{"compound": "B occupying a lattice site of Si with additional H near the interface between a film of SiO₂ and its Si(001) substrate", "system": "3.7 Å into the Si from interface 1", "method": "r2SCAN meta-GGA", "remark": "one site in one model; one charge is only metastable; the passivant doesn't stay bonded at the defect; its depth differs with its charge; the same calculation in HSE06 missed its lab check", "energy of the 0/-1 charge transition level above the valence-band maximum of silicon [eV]": 1.02, "energy of the -1/-2 charge transition level above the valence-band maximum of silicon [eV]": 1.23}